compound & case & method & remark & result \\
\hline
bare anatase TiO2(101) & ordered monolayer of the phosphonic acid C11H25O3P (R-PO(OH)2 → RPO3H* + H*, R = undecyl, H* on a surface anion), 3.45 molecules per nm², 2 per cell & rev-vdW-DF2 & not checked against measurements & reaction energy per molecule relative to the uncoated surface and gas-phase molecules (negative = favorable) -2.96 eV; energy change per unit area on reaction of the gas with the uncoated surface (negative if energy is released) -10.2 eV/nm² \\
(111) face of bare copper & ordered monolayer of the alkyne C20H38 (R-C≡CH → RCC* + ½ H2, R = octadecyl), packing density 3.64 molecules/nm², 1 per supercell & rev-vdW-DF2 & not checked against measurements & reaction energy per molecule relative to the uncoated surface and gas-phase molecules (negative = favorable) -2.18 eV; energy change per unit area on reaction of the gas with the uncoated surface (negative if energy is released) -7.9 eV/nm²; substrate workfunction (WF) before SAM deposition 5.07 eV \\
clean Cu$_{2}$O(111) surface & ordered monolayer of the phosphonic acid C6H2F5O3P (R-PO(OH)2 → RPO3H* + H*, R = pentafluorophenyl, H* on a surface anion), packing density 3.23 molecules/nm², 2 per supercell & optB88-vdW on rev-vdW-DF2 geometries & not checked against measurements; a non-stoichiometric surface may be more stable; includes a rearrangement of the surface & reaction energy per molecule relative to the uncoated surface and gas-phase molecules (negative = favorable) -3.01 eV \\
(0001)-oriented β-Si$_{3}$N$_{4}$ functionalized with OH (6.0 nm⁻²) and NH (6.0 nm⁻²) & ordered monolayer of the aminosilane C15H35NSi (O-H* + R-SiMe2(NMe2) → O-SiMe2R* + HNMe2, R = undecyl), packing density 2 molecules/nm², 1 per supercell & optB88-vdW on rev-vdW-DF2 geometries & not checked against measurements & reaction energy per molecule relative to the uncoated surface and gas-phase molecules (negative = favorable) -2.01 eV \\
(110) face of bare tungsten & ordered monolayer of the thiol C11H24OS (R-SH → RS* + ½ H2, R = 11-hydroxyundecyl), packing density 4.04 molecules/nm², 2 per supercell & rev-vdW-DF2 & not checked against measurements & reaction energy per molecule relative to the uncoated surface and gas-phase molecules (negative = favorable) -3.33 eV; energy change per unit area on reaction of the gas with the uncoated surface (negative if energy is released) -13.5 eV/nm²; substrate workfunction (WF) before SAM deposition 5.07 eV \\
(0001) face of bare ruthenium & ordered monolayer of the phosphonic acid C4H11O3P (R-PO(OH)2 → RPO3H* + ½ H2, R = butyl), packing density 4.54 molecules/nm², 2 per supercell & BEEF-vdW on rev-vdW-DF2 geometries & not checked against measurements & reaction energy per molecule relative to the uncoated surface and gas-phase molecules (negative = favorable) -1.66 eV; substrate workfunction (WF) before SAM deposition 5.23 eV \\
α-cristobalite SiO2(101) with 4.9 single silanols per nm² & ordered monolayer of the aminosilane C10H16F9NSi (O-H* + R-SiMe2(NMe2) → O-SiMe2R* + HNMe2, R = 1H,1H,2H,2H-perfluorohexyl), 2.45 molecules per nm², 2 per cell & rev-vdW-DF2 & not checked against measurements & reaction energy per molecule relative to the uncoated surface and gas-phase molecules (negative = favorable) -1.11 eV; energy change per unit area on reaction of the gas with the uncoated surface (negative if energy is released) -2.7 eV/nm² \\
(110) face of bare molybdenum & ordered monolayer of the alkyne C12H5F17 (R-C≡CH → RCC* + ½ H2, R = 1H,1H,2H,2H-perfluorodecyl), packing density 2.38 molecules/nm², 1 per supercell & rev-vdW-DF2 & not checked against measurements & reaction energy per molecule relative to the uncoated surface and gas-phase molecules (negative = favorable) -4.11 eV; energy change per unit area on reaction of the gas with the uncoated surface (negative if energy is released) -9.8 eV/nm²; substrate workfunction (WF) before SAM deposition 4.83 eV \\
bare wurtzite ZnO(10-10) & ordered monolayer of the phosphonic acid C12H27O3P (R-PO(OH)2 → RPO3H* + H*, R = dodecyl, H* on a surface anion), packing density 3.98 molecules/nm², 2 per supercell & rev-vdW-DF2 & not checked against measurements; a proton has passed between the heads, so the equation gives their average form & reaction energy per molecule relative to the uncoated surface and gas-phase molecules (negative = favorable) -3.79 eV; energy change per unit area on reaction of the gas with the uncoated surface (negative if energy is released) -15.1 eV/nm² \\
adsorbate-free α-Al$_{2}$O$_{3}$(0001) & ordered monolayer of the carboxylic acid C19H38O2 (R-COOH → RCOO* + H*, R = octadecyl, H* on a surface anion), packing density 2.56 molecules/nm², 1 per supercell & BEEF-vdW on rev-vdW-DF2 geometries & not checked against measurements; a surface atom has sunk, which raises the work function, and another form may be as low & reaction energy per molecule relative to the uncoated surface and gas-phase molecules (negative = favorable) -3.21 eV \\
(111) face of bare platinum & ordered monolayer of the thiol C12H26S (R-SH → RS* + ½ H2, R = dodecyl), packing density 3.75 molecules/nm², 1 per supercell & optB88-vdW on rev-vdW-DF2 geometries & not checked against measurements & reaction energy per molecule relative to the uncoated surface and gas-phase molecules (negative = favorable) -2.87 eV \\
(111) face of bare gold & ordered monolayer of the phosphonic acid C10H6F17O3P (R-PO(OH)2 → RPO3H* + ½ H2, R = 1H,1H,2H,2H-perfluorodecyl), packing density 3.43 molecules/nm², 1 per supercell & optB88-vdW on rev-vdW-DF2 geometries & not checked against measurements; without the herringbone reconstruction & reaction energy per molecule relative to the uncoated surface and gas-phase molecules (negative = favorable) -1.66 eV \\